Q: What does PBEsol, at the excited state's structure give for YMgSi4N7 [P63]?
A: The Ce³⁺ 5d level depth below the CBM is 0.96 eV.

Q: What does PBEsol, at the excited state's structure give for Ca₂(PF₆)₂ClF [P-1, no. 2]?
A: The Ce³⁺ 5d level depth below the CBM is 1.64 eV.

Q: What does PBEsol, at the excited state's structure give for KYSiS4 [P21]?
A: The Ce³⁺ 5d level depth below the CBM is 0.52 eV.

Q: What does PBEsol, at the excited state's structure give for β-SrBr2 [Fm-3m]?
A: The Ce³⁺ 5d level depth below the CBM is 1.77 eV.